Benchmark for MoAl12 (Im-3)

Lattice constant a
- calculated, DFT (PBEsol): 7.536 Å
- calculated, DFT (r2SCAN): 7.535 Å
- calculated, DFT (PBE): 7.583 Å
- expt.: 7.575 Å (body-centred cubic)
- expt.: 7.582 Å (cubic)

Density
- calculated, r²SCAN+rVV10: 3.27 g/cm³
- calculated, DFT (r2SCAN): 3.26 g/cm³
- calculated, DFT (PBEsol): 3.257 g/cm³
- calculated, DFT (PBE): 3.196 g/cm³
- expt.: 3.28 g/cm³ (pycnometric)